| compound | symmetry | case | theory | remark | result |
|---|---|---|---|---|---|
| Hf3SnS8 | P2/m | V substituting for Hf (site 1 of 2), 1 in 6 | PBEsol+DMFT | - | largest lasting moment of a d shell in the paramagnet 1.150 μB; largest instantaneous moment of a d shell 1.923 μB |
| Au5CuSn6 | P-31m | (10-10) surface, 19.3 Å film | optPBE-vdW | doubtful: it includes the strain energy of another functional's geometry | surface energy 0.7 J/m² |
| Ta10W | C2/m | (001) surface, 12.3 Å film | r²SCAN | - | density of states within about 0.2 eV of the Fermi level 1.193 states/eV per atom |
| ZrSnTeS3 | - | Bi(S) center (site 1 of 3) in a sheet, 1-in-18 replacement | r²SCAN | doubtful | substitution energy 2.4 eV |